Computed values

[r2SCAN meta-GGA] Ca2GaSi3 (Imm2): unscreened plasma energy of free electrons = 4.29 eV, least unscreened plasma energy over polarisations = 3.55 eV, lowest plasmon = 14.40 eV, plasmonic quality −ε1/ε2 at 633 nm = 0.07, sunlight absorbed by an opaque piece = 47 %, daylight through a 10 nm film = 41 %
[r2SCAN meta-GGA] Y4Ru2Rh (R-3m): unscreened plasma energy of free electrons = 3.81 eV, least unscreened plasma energy over polarisations = 3.74 eV, lowest plasmon = 11.22 eV, plasmonic quality −ε1/ε2 at 633 nm = 0.28, sunlight absorbed by an opaque piece = 42 %, daylight through a 10 nm film = 32 %
[r2SCAN meta-GGA] intermetallic TaPtCuZn (F4̄3m): unscreened plasma energy of free electrons = 2.07 eV, lowest plasmon = 15.75 eV, interband onset = 0.65 eV, sunlight absorbed by an opaque piece = 46 %, daylight through a 10 nm film = 17 %, mean interband ε2 from 800 to 2500 nm = 20
[r2SCAN meta-GGA] Pd₆Ca₂SiP (Pmmn): unscreened plasma energy of free electrons = 3.12 eV, least unscreened plasma energy over polarisations = 2.74 eV, lowest plasmon = 10.70 eV, sunlight absorbed by an opaque piece = 46 %, daylight through a 10 nm film = 33 %, width of hyperbolic range = 0.00 eV
[r2SCAN meta-GGA] intermetallic YPtAu₂ (I4̄m2): unscreened plasma energy of free electrons = 4.86 eV, lowest plasmon = 12.08 eV, sunlight absorbed by an opaque piece = 46 %, daylight through a 10 nm film = 22 %, width of hyperbolic range = 0.00 eV, mean interband ε2 from 800 to 2500 nm = 17
[r2SCAN meta-GGA] intermetallic Sr₄Mg₃Ag₂ (C2/m): unscreened plasma energy of free electrons = 3.33 eV, least unscreened plasma energy over polarisations = 2.91 eV, lowest plasmon = 5.01 eV, plasmonic quality −ε1/ε2 at 633 nm = 1.3, sunlight absorbed by an opaque piece = 28 %, daylight through a 10 nm film = 48 %
[r2SCAN meta-GGA] intermetallic Sr₂In₃Sn₃ (Pmmm): unscreened plasma energy of free electrons = 6.32 eV, least unscreened plasma energy over polarisations = 6.07 eV, lowest plasmon = 11.95 eV, plasmonic quality −ε1/ε2 at 633 nm = 1.2, sunlight absorbed by an opaque piece = 19 %, daylight through a 10 nm film = 23 %
[r²SCAN+rVV10] intermetallic ZrInBi (P4/nmm): unscreened plasma energy of free electrons = 4.06 eV, least unscreened plasma energy over polarisations = 3.35 eV, lowest plasmon = 13.75 eV, plasmonic quality −ε1/ε2 at 633 nm = 0.06, sunlight absorbed by an opaque piece = 39 %, daylight through a 10 nm film = 15 %
[r2SCAN meta-GGA] TiNb2Si6 (C222): unscreened plasma energy of free electrons = 3.82 eV, least unscreened plasma energy over polarisations = 3.46 eV, lowest plasmon = 20.30 eV, sunlight absorbed by an opaque piece = 50 %, daylight through a 10 nm film = 18 %, width of hyperbolic range = 0.00 eV
[r2SCAN meta-GGA] rhodium platinum germanide (RhPtGe₂) (Pmn2₁): unscreened plasma energy of free electrons = 3.83 eV, least unscreened plasma energy over polarisations = 2.72 eV, lowest plasmon = 19.30 eV, sunlight absorbed by an opaque piece = 50 %, daylight through a 10 nm film = 20 %, width of hyperbolic range = 0.13 eV
[r2SCAN meta-GGA] platinum silver phosphide (Pt₅AgP₂) (Immm): unscreened plasma energy of free electrons = 3.66 eV, least unscreened plasma energy over polarisations = 3.45 eV, lowest plasmon = 17.33 eV, sunlight absorbed by an opaque piece = 45 %, daylight through a 10 nm film = 23 %, width of hyperbolic range = 0.00 eV
[r2SCAN meta-GGA] intermetallic Ba₂Ni₃Ga₅ (Ibam): unscreened plasma energy of free electrons = 2.90 eV, least unscreened plasma energy over polarisations = 2.09 eV, lowest plasmon = 11.60 eV, plasmonic quality −ε1/ε2 at 633 nm = 0.32, sunlight absorbed by an opaque piece = 41 %, daylight through a 10 nm film = 33 %
[r2SCAN meta-GGA] rubidium copper scandium sulfide (Rb₂Cu₂ScS₄) (C2/m): unscreened plasma energy of free electrons = 1.70 eV, least unscreened plasma energy over polarisations = 0.19 eV, lowest plasmon = 1.18 eV, width of clear window above plasmon = 0.00 eV, sunlight absorbed by an opaque piece = 78 %, daylight through a 10 nm film = 81 %
[r2SCAN meta-GGA] intermetallic Y₂RuRhAl (Imm2): unscreened plasma energy of free electrons = 3.87 eV, least unscreened plasma energy over polarisations = 3.09 eV, lowest plasmon = 12.81 eV, sunlight absorbed by an opaque piece = 44 %, daylight through a 10 nm film = 28 %, width of hyperbolic range = 0.00 eV
[r²SCAN+rVV10] intermetallic Sr₄Sn₂Bi₅ (P2/m): unscreened plasma energy of free electrons = 3.99 eV, least unscreened plasma energy over polarisations = 3.39 eV, lowest plasmon = 11.32 eV, plasmonic quality −ε1/ε2 at 633 nm = 0.52, sunlight absorbed by an opaque piece = 43 %, daylight through a 10 nm film = 39 %
[r2SCAN meta-GGA] Zn2Ga3Al4 (C2/m): unscreened plasma energy of free electrons = 10.73 eV, least unscreened plasma energy over polarisations = 10.35 eV, lowest plasmon = 14.74 eV, plasmonic quality −ε1/ε2 at 633 nm = 1.8, sunlight absorbed by an opaque piece = 9 %, daylight through a 10 nm film = 7 %
[r2SCAN meta-GGA] MnNiP4 (P2/m): unscreened plasma energy of free electrons = 2.50 eV, least unscreened plasma energy over polarisations = 1.13 eV, lowest plasmon = 22.23 eV, interband onset = 0.54 eV, sunlight absorbed by an opaque piece = 50 %, daylight through a 10 nm film = 21 %
[r2SCAN meta-GGA] intermetallic Co₃Pd₅ (P4/mmm): unscreened plasma energy of free electrons = 6.36 eV, least unscreened plasma energy over polarisations = 5.67 eV, plasmonic quality −ε1/ε2 at 633 nm = 0.59, sunlight absorbed by an opaque piece = 29 %, daylight through a 10 nm film = 21 %, width of hyperbolic range = 0.00 eV
[r2SCAN meta-GGA] intermetallic Sr₂Ag₄Zn₅ (Fmmm): unscreened plasma energy of free electrons = 5.15 eV, least unscreened plasma energy over polarisations = 4.68 eV, lowest plasmon = 8.78 eV, plasmonic quality −ε1/ε2 at 633 nm = 0.77, sunlight absorbed by an opaque piece = 28 %, daylight through a 10 nm film = 34 %
[r2SCAN meta-GGA] ZrPd2Zn2 (C2/m): unscreened plasma energy of free electrons = 4.37 eV, least unscreened plasma energy over polarisations = 3.65 eV, lowest plasmon = 12.90 eV, plasmonic quality −ε1/ε2 at 633 nm = 0.06, sunlight absorbed by an opaque piece = 43 %, daylight through a 10 nm film = 23 %
[r2SCAN meta-GGA] strontium palladium zinc germanide (Sr₂PdZn₄Ge₃) (P4̄m2): unscreened plasma energy of free electrons = 3.78 eV, least unscreened plasma energy over polarisations = 2.71 eV, lowest plasmon = 12.94 eV, sunlight absorbed by an opaque piece = 47 %, daylight through a 10 nm film = 21 %, width of hyperbolic range = 0.00 eV
[r2SCAN meta-GGA] Al₂Y₂Ge₂C (I4/mmm): unscreened plasma energy of free electrons = 2.63 eV, least unscreened plasma energy over polarisations = 2.29 eV, lowest plasmon = 15.89 eV, sunlight absorbed by an opaque piece = 49 %, daylight through a 10 nm film = 21 %, width of hyperbolic range = 0.00 eV
[r2SCAN meta-GGA] intermetallic MgFeRhPd (F4̄3m): unscreened plasma energy of free electrons = 4.73 eV, lowest plasmon = 15.83 eV, plasmonic quality −ε1/ε2 at 633 nm = 0.01, sunlight absorbed by an opaque piece = 41 %, daylight through a 10 nm film = 23 %, mean interband ε2 from 800 to 2500 nm = 29
[r2SCAN meta-GGA] Ti6SnSb (Pm-3): unscreened plasma energy of free electrons = 2.75 eV, lowest plasmon = 17.02 eV, plasmonic quality −ε1/ε2 at 633 nm = 0.06, sunlight absorbed by an opaque piece = 44 %, daylight through a 10 nm film = 25 %, mean interband ε2 from 800 to 2500 nm = 37
[r2SCAN meta-GGA] calcium nickel germanide (Ca₃Ni₂Ge₄) (C2/m): unscreened plasma energy of free electrons = 3.90 eV, least unscreened plasma energy over polarisations = 1.69 eV, lowest plasmon = 14.00 eV, sunlight absorbed by an opaque piece = 50 %, daylight through a 10 nm film = 42 %, width of hyperbolic range = 0.25 eV
[r2SCAN meta-GGA] intermetallic HfTi₂Ta (P4/mmm): unscreened plasma energy of free electrons = 3.59 eV, least unscreened plasma energy over polarisations = 3.16 eV, lowest plasmon = 13.27 eV, plasmonic quality −ε1/ε2 at 633 nm = 0.29, sunlight absorbed by an opaque piece = 42 %, daylight through a 10 nm film = 36 %
[r2SCAN meta-GGA] intermetallic Pd₄Cu₇Au (P3̄m1): unscreened plasma energy of free electrons = 6.64 eV, least unscreened plasma energy over polarisations = 6.58 eV, plasmonic quality −ε1/ε2 at 633 nm = 0.68, sunlight absorbed by an opaque piece = 31 %, daylight through a 10 nm film = 31 %, width of hyperbolic range = 0.00 eV
[r2SCAN meta-GGA] intermetallic NiRhZnIn (Pmmm): unscreened plasma energy of free electrons = 4.69 eV, least unscreened plasma energy over polarisations = 4.06 eV, lowest plasmon = 12.89 eV, plasmonic quality −ε1/ε2 at 633 nm = 0.26, sunlight absorbed by an opaque piece = 40 %, daylight through a 10 nm film = 31 %
[r2SCAN meta-GGA] iron nickel boride (Fe₃NiB₂) (Fmm2): unscreened plasma energy of free electrons = 4.12 eV, least unscreened plasma energy over polarisations = 4.04 eV, lowest plasmon = 23.19 eV, sunlight absorbed by an opaque piece = 41 %, daylight through a 10 nm film = 22 %, width of hyperbolic range = 0.00 eV
[r2SCAN meta-GGA] intermetallic MgAu₈In₂ (C2/m): unscreened plasma energy of free electrons = 6.50 eV, least unscreened plasma energy over polarisations = 5.75 eV, plasmonic quality −ε1/ε2 at 633 nm = 1.3, sunlight absorbed by an opaque piece = 22 %, daylight through a 10 nm film = 27 %, width of hyperbolic range = 0.00 eV
[r2SCAN meta-GGA] intermetallic CaAu₆Al₃ (P1): unscreened plasma energy of free electrons = 4.38 eV, least unscreened plasma energy over polarisations = 4.18 eV, plasmonic quality −ε1/ε2 at 633 nm = 0.89, sunlight absorbed by an opaque piece = 28 %, daylight through a 10 nm film = 26 %, width of hyperbolic range = 0.00 eV
[r2SCAN meta-GGA] intermetallic VCrRuGa (F4̄3m): unscreened plasma energy of free electrons = 3.36 eV, lowest plasmon = 19.39 eV, sunlight absorbed by an opaque piece = 48 %, daylight through a 10 nm film = 18 %, mean interband ε2 from 800 to 2500 nm = 18